{"formula": "CaNiGeSi2", "sg": "I4mm", "xc": "hybrid DFT (HSE06)", "remark": "without LO-TO splitting", "highest phonon wavenumber at q = 0 (without LO–TO splitting) [1/cm]": 342}
{"formula": "Mg2SeTe", "sg": "P4/mmm", "xc": "HSEsol", "computed bandgap energy [eV]": 1.38}
{"formula": "LaZnInGa2", "sg": "Imm2", "xc": "hybrid DFT (HSE06)", "cell volume per atom [Å³ per atom]": 21.7}
{"formula": "33R-SiC", "case": "+3% isotropic strain within the (0001) plane", "xc": "DFT (r2SCAN)", "(0001) out-of-plane strain [%]": -0.499}
{"formula": "Mo3WO8", "sg": "Pm-3m", "xc": "hybrid DFT (HSE06)", "cell volume per atom [Å³ per atom]": 9.8}
{"formula": "KBiF4", "sg": "I41/amd", "xc": "hybrid DFT (HSE06)", "lowest zone-centre optic mode frequency (negative when imaginary) [1/cm]": -112.6}
{"formula": "In4AsSb3", "sg": "Pmm2", "xc": "optB88-vdW", "heat of formation [eV per atom]": -0.11}
{"formula": "CaMgAuAl", "sg": "Cmc21", "xc": "r2SCAN+SOC", "heat of formation [eV per atom]": -0.60}